r²SCAN+D3(BJ) predicts that Cs substituting for K in KH (Fm-3m) (1 in 16) (remark: doubtful: it includes the strain energy of another functional's geometry) has a substitution energy of 0.29 eV.
DFT (r2SCAN) gives a Hg-for-Al substitution in tetragonal MnCo3Al2 (P4/mmm) (1 out of 8) (remark: doubtful) a substitution energy of 3.18 eV.
DFT (r2SCAN) gives a Pb-for-Sb substitution (site 2 of 2) in tetragonal La8Sb5Te (I-4) (1 out of 10) a substitution energy of 1.20 eV.
DFT (PBEsol) gives an Ag-for-Pd substitution in hexagonal RaPdO3 (P63mc) (1 out of 6) (remark: doubtful: the cell isn't fully relaxed) a substitution energy of 2.63 eV.